Within r2SCAN, Cu substituting for Zn in Pt2ZnGa2 [P-3m1] (1 in 6) is found to have a unit-cell parameter a of 4.231 angstrom, a lattice parameter c of 5.191 angstrom, a mean distance between the dopant and its 6 nearest neighbours of 2.601 angstrom and a volumetric strain based on volume per atom of -0.406 %. Within PBEsol+SOC, Fe substituting for Ge in NaGaGeS4 [I-4] (1 in 4) is found to have a net spin magnetic moment per cell of 3.997 μB, a largest single-site spin moment (m_max) of 2.872 μB and a maximum absolute local orbital moment of 0.027 μB. Ir substituting for Nb in fergusonite LaNbO4 [C2/c] (1 in 4) was studied in r2SCAN+D3(BJ), where its energy of substitution equals 9.12 eV. Within r2SCAN, Ni_Rh⁰ (site 1 of 2) in orthorhombic Al4NiRh2Ru [Amm2, #38] (32-atom cell, from the pure elements) is found to have a formation energy E_f of 1.34 eV. Within PBEsol+DMFT, Pt_V in layered perovskite VSr2O4 (1 in 5) is found to have a largest long-lived d-shell local moment in the paramagnetic state of 0.798 μB and a largest instantaneous d-shell magnetic moment of 1.585 μB. Within HSE06, SrTcO3 [C2/m] (remark: doubtful: it includes the strain energy of another functional's geometry) is found to have a ΔEf of -2.09 eV atom⁻¹. Within LDA, Zn_Al (site 2 of 2) in tetragonal Al3Co4Ta [I4/mmm, #139] (1 in 12) (remark: doubtful) is found to have a near-EF spin polarization of 11.48 % and a net spin magnetic moment per cell of 5.963 μB. Within HSE06, Ta_Mo in rhombohedral ordered W0.875Mo0.125 [R-3m, #166] (1 in 4) is found to have a near-Fermi-level density of states (DOS, window half-width ≈ 0.4 eV) of 0.322 states/eV per atom. orthorhombic WLa2N4 [Fddd, #70] was studied in PBEsol, where its polycrystalline shear wave velocity equals 2.204 km s⁻¹ and its Debye temperature (elastic) equals 289.8 K. Within vdW-DF-cx, the (10-10) surface of Ru2Ir [P-3m1] (9.4 Å film) (remark: doubtful: it includes the strain energy of another functional's geometry) is found to have a surface energy of 3.49 J m-2. Within HSE06, an orthorhombic Ti3Ta2C5(0 1 0) slab [Immm, #71] (8.7 Å film) is found to have a calculated bandgap energy of 0.00 eV. Within PET-OMat-S+D3(BJ) (machine-learned potential), rhombohedral CoFeLa2O6 [R-3, #148] is found to have an average volume per atom of 11.5 A^3/atom. a MoSi2-type Al2Os(1 0 1) slab (8.9 Å film) was studied in LAK (remark: doubtful: it includes the strain energy of another functional's geometry), where its surface energy equals 2.61 J m-2. Within PET-OMat-S (machine-learned potential), monoclinic Cd2Ag3CuSi2Te8 [C2, #5] is found to have an average volume per atom of 31.4 A^3/atom. Within PET-OMAD-S (machine-learned potential), rhombohedral Al2Nb2Ti3 [R-3m, #166] is found to have an average volume per atom of 16.6 A^3/atom. Within HSE06, monoclinic Ga2B3N5 [Cm, #8] is found to have a calculated widest DOS gap near the Fermi level EF of 4.239 eV and a calculated electronic gap between occupied and empty levels of 4.239 eV. A sheet of Sb2SSe2 [R3m] (3 layers) was studied in TASK (remark: doubtful), where its ionisation energy equals 5.82 eV. Within r2SCAN+SOC, a neutral Te vacancy (site 1 of 4) in Cd8STe7 [Amm2] (32-atom cell, from the pure elements) (remark: doubtful: it includes the strain energy of another functional's geometry) is found to have a formation energy E_f of 2.65 eV. Within PBEsol, monoclinic Sn4AsSeS2 [P2/m, #10] is found to have a near-Fermi-level density of states (DOS, window half-width ≈ 0.4 eV) of 0.378 states/eV per atom. monoclinic WTaN2 [Pc, #7] was studied in RPA@r2SCAN, where its mixing enthalpy with respect to I41md WN and I41md TaN equals 12.52 meV atom⁻¹. Within HSE06, monoclinic MgPbAsO4F [C2/c, #15] is found to have an average volume per atom of 13.4 A^3/atom. Within HSE06, RbCdInBr6 [P312] is found to have a calculated bandgap energy of 3.89 eV. V_Ca⁰ in monoclinic FeCa2SbO6 [P21/c, #14] (40-atom cell, from the pure elements) was studied in r2SCAN+rVV10 (remark: not the ground state; doubtful: it includes the strain energy of another functional's geometry), where its formation energy E_f equals 9.09 eV. Within PBEsol+SOC, trigonal Co9MoTa2 [P-3m1, #164] is found to have a near-Fermi-level density of states (DOS, window half-width ≈ 0.4 eV) of 0.991 states/eV per atom.